Task: estimate the DFT-r2SCAN result for a LiWN2(0001) slab in P63/mmc.
Answer: surface formation energy 1.1 J m-2